gaseous RhH(CH2CHCH2)2; ωB97X-D3(BJ); dipole moment 0.35 D
Ta(NMe2)5 adsorbed on hydroxylated monoclinic HfO2(-111), with 2.3 terminal OH and 2.3 bridging OH per nm², not dissociated, surface concentration 0.76E14 cm-2; RPBE-D3//r2SCAN+rVV10 (remark: not checked against measurements; at best metastable, as a reacted form is lower in r2SCAN+rVV10); adsorption energy (negative if bound) -1.23 eV
single Ru adatom on Ru(0001) with a 3:1 Ru:Ni mixed surface layer; transition-state theory on RPBE with r2SCAN+rVV10's prefactor (remark: not checked against measurements; the added element's arrangement is assumed); rate per path of hopping in the easiest direction (25 °C) 0.0031 s⁻¹; rate per path of hopping in the easiest direction (100 °C) 3.6 s⁻¹; rate per path of hopping in the easiest direction (250 °C) 11000 s⁻¹; rate per path of hopping in the easiest direction (400 °C) 970000 s⁻¹
β-Si$_{3}$N$_{4}$(0001) surface with 6.0 NH$_{2}$ and 6.0 NH groups per nm², etch step (*N)2(*NH)Si(NH2) + HF(g) → (*N)(*NH)SiF(NH2) + *NH (HF breaking the Si-N back bond (to *N), with a neighbouring group of the surface as the proton's relay), 1.50 nm² surface cell; r2SCAN+rVV10 (remark: not checked against measurements); adsorption energy before reaction (negative if bound) -0.77 eV